Mo(321) slab with a MoO2 adsorbate layer (slab cell with a surface area of 1.11 nm²) was studied in RPBE//rev-vdW-DF2 (remark: not checked against measurements; lies above a mixture of thinner and denser layers in rev-vdW-DF2), where its coverage-averaged adsorption energy at 6.3/nm², per adsorbate, negative when stable equals -5.40 eV.
an adlayer of cod on Rh(100) (1.16 nm² cell, cod: 1,5-cyclooctadiene) was studied in optB88-vdW//rev-vdW-DF2 (remark: not checked against measurements; lies above a mixture of thinner and denser layers in rev-vdW-DF2), where its coverage-averaged adsorption energy at 2.6/nm², per adsorbate, negative when stable equals -1.91 eV.
Within rev-vdW-DF2, an adlayer of AlCl on Al-terminated Ni2Al3(10-11) (1.21 nm² cell) (remark: not checked against measurements) is found to have a coverage-averaged adsorption energy at 0.8/nm², per adsorbate, negative when stable of -2.21 eV, a coverage-averaged adsorption energy at 5.8/nm², per adsorbate, negative when stable of -2.09 eV, a coverage-averaged adsorption energy at 8.3/nm², per adsorbate, negative when stable of -1.98 eV and a coverage-averaged adsorption energy at 9.9/nm², per adsorbate, negative when stable of -1.87 eV.
an adlayer of AlCl on the Al termination of NiAl(100) (slab cell with a surface area of 1.0 nm²) was studied in RPBE//rev-vdW-DF2 (remark: not checked against measurements; at best metastable in rev-vdW-DF2; a forced packing, past saturation), where its coverage-averaged adsorption energy at 12.1/nm², per adsorbate, negative when stable equals -0.93 eV.